Calculated properties

Ru in place of one Si atom 4.6 Å below the Si/Ti-terminated C54-TiSi2(131) surface, axes a < b < c by rev-vdW-DF2 -> h_Ru above the clean-surface top atomic plane -4.77 Å, Ru displacement from the ideal lattice site 0.23 Å, r(Ru–nearest Ti) 2.51 Å, r(Ru–nearest Si) 2.55 Å, Bader charge on Ru -0.89 e, maximum relaxation distance of any host atom 0.16 Å
Ru_Si defect 0.7 Å beneath the Si/Ti-terminated (210) surface of TiSi, axes labelled so that b < c < a by rev-vdW-DF2 -> h_Ru above the clean-surface top atomic plane -0.70 Å, Ru displacement from the ideal lattice site 0.04 Å, r(Ru–nearest Ti) 2.39 Å, r(Ru–nearest Si) 2.47 Å, Bader charge on Ru -1.41 e, maximum relaxation distance of any host atom 0.12 Å